Formula, Space group, Case, Method, Remark, Result
WCl3Br, C2/m, "I substituting for Cl (2-fold site), 4.17% I", CAM-B3LYP, doubtful, computed maximum bandgap in the neighbourhood of the Fermi energy 3.924 eV; computed highest occupied to lowest unoccupied eigenvalue gap 3.924 eV
tetragonal Ta₅Mo₂, I4/mmm, -, PBEsol+DMFT, -, largest long-lived d-shell local moment in the paramagnetic state 0.126 μB; max. instantaneous d moment 1.726 μB; effective mass enhancement 1.035